Calculated properties

With transition-state theory with Eckart tunneling on ωB97M-V//ωB97X-D3(BJ) (ωB97X-V for some structures), we obtain for the bimolecular gas-phase exchange MoCl5 + SiH2Cl2 → MoHCl4 + SiHCl3 (remark: not checked against measurements) a log10 of the reaction probability per collision (100 °C, high-pressure limit) of -12.5, a log10 of the reaction probability per collision (200 °C, high-pressure limit) of -11.2, a log10 of the reaction probability per collision (300 °C, high-pressure limit) of -10.3 and a log10 of the reaction probability per collision (400 °C, high-pressure limit) of -9.6.
Calculations on the gas-phase reaction Hf(CH3)2Cp2 + cyclo[CH2SiH2CH2SiH2] → Hf(CH2SiH2CH2SiH2CH3)(CH3)Cp2 (second reactant: a molecular model of a carbosilane ring of two Si; surface modeled: a low-k organosilicate) with transition-state theory with Eckart tunneling on ωB97M-V//ωB97X-D3(BJ) (remark: not checked against measurements; another of the model's groups binds in the highest saddle, which may lie too low) yield a log10 of the reaction probability per collision (100 °C, high-pressure limit) of -29.7, a log10 of the reaction probability per collision (200 °C, high-pressure limit) of -25.2, a log10 of the reaction probability per collision (300 °C, high-pressure limit) of -22.2 and a log10 of the reaction probability per collision (400 °C, high-pressure limit) of -20.1.
With transition-state theory on rev-vdW-DF2//r2SCAN+rVV10, we obtain for the reaction MoO2Cl2 → MoO2Cl* + Cl* on Co (0001), bare (0.84 nm² cell, gas at 10 Pa) (remark: this method missed its lab check on sticking probabilities; an upper limit; no saddle was found) a log10 of the reaction probability per collision (250 °C) of 0.0.
With transition-state theory with Eckart tunneling on ωB97M-V//ωB97X-D3(BJ), we obtain for the gas-phase silylation NiCp2 + SiH4 → Ni(SiH3)Cp + CpH (remark: not checked against measurements) a log10 of the reaction probability per collision (100 °C, high-pressure limit) of -26.8, a log10 of the reaction probability per collision (200 °C, high-pressure limit) of -21.8, a log10 of the reaction probability per collision (300 °C, high-pressure limit) of -18.5 and a log10 of the reaction probability per collision (400 °C, high-pressure limit) of -16.2.
Calculations on the reaction Ru(EtCp)2 → C14H17Ru* + H* (by C-H scission, on the surface's metal atoms; Ru(EtCp)2 = bis(ethylcyclopentadienyl)ruthenium) at a full inhibitor layer of 1,3-dimethylimidazol-2-ylidene (bound by IMe → C5H7N2* + ½ H2; 3.4 per nm²) on clean (100) surface of TiN (1.78 nm² cell, gas at 10 Pa) with transition-state theory on rev-vdW-DF2//r2SCAN+rVV10 (remark: not checked against measurements; with estimated vibrations) yield a log10 of the reaction probability per collision (250 °C) of -17.4.
With transition-state theory with Eckart tunneling on ωB97M-V//ωB97X-D3(BJ), we obtain for the gas-phase reaction Si(CH3)3(OCH3) + SiF(OSiH3)3 → SiF(CH3)3 + Si(OCH3)(OSiH3)3 (second reactant: a molecular model of a fluoride; surface modeled: silica) (remark: not checked against measurements) a log10 of the reaction probability per collision (100 °C, high-pressure limit) of -20.0, a log10 of the reaction probability per collision (200 °C, high-pressure limit) of -17.4, a log10 of the reaction probability per collision (300 °C, high-pressure limit) of -15.7 and a log10 of the reaction probability per collision (400 °C, high-pressure limit) of -14.5.
Calculations on the reaction N-H* + MoCl5 → N-MoCl4* + HCl on a-Si3N4 with 4.3 NH2/nm² and 4.3 NH/nm² (1.16 nm² cell, gas at 10 Pa) with transition-state theory on HSE06-D3(BJ)//r2SCAN+rVV10 (remark: r2SCAN+rVV10 missed its lab check on sticking probabilities; its edge-sharing tetrahedra may be unusually reactive; one patch of a glass that a learned potential made; the slab has a lower form) yield a log10 of the reaction probability per collision (250 °C) of 0.0.
With transition-state theory on r2SCAN+rVV10, we obtain for the reaction O-H* + MoCl5 → O-MoCl4* + HCl at a full inhibitor layer of tris(dimethylamino)(methyl)silane (bound by SiMe(NMe2)3 + H* → SiC5H15N2* + C2H7N; 1.4 per nm²) on amorphous SiO2 surface with an OH density of 4.1 nm⁻² (1.45 nm² cell, gas at 10 Pa) (remark: not checked against measurements; from a constrained structure, not a true saddle; one patch of a glass that a learned potential made; the slab has a lower form; with estimated vibrations) a log10 of the reaction probability per collision (400 °C) of -3.6.